Simulation summary

Crystal, Space group, System, Method, Remark, Formation energy [eV]
HfPd14Ag, "P4/mmm, #123", "neutral Pd-site vacancy (site 3 of 5), 32-atom cell, from the pure elements", AM05, doubtful: it includes the strain energy of another functional's geometry, 1.87
Mg5CuNi2O8, P4/mmm, "neutral Mg-on-Ni antisite (site 2 of 2), 32-atom cell, from the pure elements", PBEsol, doubtful, -4.60
HfPtNiZn, "I-4m2, #119", "neutral antisite Ni on the Pt sublattice, 32-atom cell, from the pure elements", r2SCAN, -, 1.36
CoNiAs, "Pnma, #62", "neutral As-site vacancy, 24-atom cell, from the pure elements", MACE-MPA-0 (machine-learned potential), -, 2.65
Ta3Mo2, "I4/mmm, #139", "neutral interstitial H, 25-atom cell, Mo-rich", r2SCAN, -, -0.34
Cd3Zn2S5, "Imm2, #44", "neutral Cd-site vacancy (site 1 of 2), 30-atom cell, from the pure elements", PBEsol, -, 3.87
Ca5Mg4Y, P4/mmm, "neutral Ca vacancy (site 3 of 3), 40-atom cell, from the pure elements", HSE06, doubtful: it includes the strain energy of another functional's geometry, 1.43
Al2AsBi, "I-42d, #122", "neutral antisite As on the Al sublattice, 32-atom cell, from the pure elements", HSE06, doubtful: it includes the strain energy of another functional's geometry, 1.91